formula; case; method; remark; quadrupole coupling C_Q of ⁷¹Ga [MHz]; field-gradient asymmetry η
amorphous InGaZnO4 with a low mass density of 5.24 g cm⁻³; Ga atom (bonded to 4 O at 1.77 to 1.93 Å), defect-free, quenched sample 1; r²SCAN; "such values missed their lab check; a learned potential made the glass; the sign means little, as η is near 1"; 22.2; 0.91